DFT results

* MgO (magnesium oxide), Hg<sub>Mg</sub>, charge -1, spin 1/2, about Oh symmetry, nucleus: Mg with 6 O at 2.10 to 2.11 Å, 5.15 Å from the atom with the most spin, mean of 24 alike: r2SCAN on HSE06 geometries quadrupole coupling eQVzz/h of ²⁵Mg 0.45 MHz, net spin on the atom (in its Voronoi cell) 0.001 electrons